DFT results

* amorphous SiO2 with 1.4 free OH per nm², etch step (*O)3Si(OH) + HF(g) → (*O)2SiF(OH) + *OH (HF breaking the Si-O back bond), at the Si that starts bonded to O at 1.62, O at 1.63, O at 1.65 and O at 1.66 Å, whose 1.66 Å bond breaks, 1.45 nm² cell: HSE06-D3(BJ)//r2SCAN+rVV10 (remark: not checked against measurements; one patch of a glass that a learned potential made; one site of one small amorphous model; the surface is metastable, as it has a lower form) adsorption energy before reaction (negative if bound) -0.37 eV, reaction energy (from the separated reactants to the product) -1.94 eV, reaction energy (from the separated reactants to the product, at the best site found) -2.04 eV
* Si(110), with one H on each top Si atom, etch step (*Si)(*SiH)SiF2 + HF(g) → (*Si)SiF3 + *SiH2 (HF breaking the Si-Si chain bond; once the site has reacted with 1 HF), 1.25 nm² cell: rev-vdW-DF2//r2SCAN+rVV10 (remark: not checked against measurements) adsorption energy before reaction (negative if bound) -0.25 eV, reaction energy (from the separated reactants to the product) -0.58 eV, reaction energy (from the separated reactants to the product, at the best site found) -0.71 eV